## TiSn₃S₂Se₆, Te substitutional on S (Te_S) (next to 2 Sn and 1 Ti) in a sheet, dopant: Te, 25%
SCAN results
computed max. energy gap near E_F: 0.329 eV
computed E_LUMO − E_HOMO: 0.329 eV

## karrooite (magnesium dititanate) in Cmcm, orthorhombic
M08-HX results
computed max. energy gap near E_F: 8.008 eV
computed E_LUMO − E_HOMO: 8.008 eV
measured: band gap = 3.4 eV (pseudobrookite)

## Sn₂Si₅Ge₇ in P1, triclinic, As substitutional on Ge (As_Ge) (site 2 of 7), substitution level 1/14
HSE06 results
computed max. energy gap near E_F: 0.798 eV
computed E_LUMO − E_HOMO: 0.000 eV

## FeAlF₆ in P-31c, trigonal, neutral Al antisite on the Fe site (Al_Fe), 48 atoms/cell
HSE06 results
computed max. energy gap near E_F: 5.568 eV
computed E_LUMO − E_HOMO: 5.568 eV
cell spin magnetic moment: 25 μB
highest spin moment of any atom: 4.302 μB

## Cd4SSe3 in Pm, neutral Se vacancy (site 2 of 6), 32-atom cell
r2SCAN results
computed max. energy gap near E_F: 1.574 eV
computed E_LUMO − E_HOMO: 1.574 eV

## NaLiSn₂Br₆ in R3, rhombohedral, Ga substitutional on Sn (Ga_Sn) (site 1 of 2), substitution level 1/6
HSE06 results
computed max. energy gap near E_F: 1.731 eV
computed E_LUMO − E_HOMO: 1.503 eV
cell spin magnetic moment: 1 μB
highest spin moment of any atom: 0.341 μB

## Sc2GeSe4 in I41/amd, In substituting for Ge, 1 in 4
r2SCAN results
computed max. energy gap near E_F: 0.341 eV
computed E_LUMO − E_HOMO: 0.000 eV

## ordered Ge₀.₇₅Si₀.₂₅ in Pm, monoclinic
PBEsol results
computed max. energy gap near E_F: 0.225 eV
computed E_LUMO − E_HOMO: 0.225 eV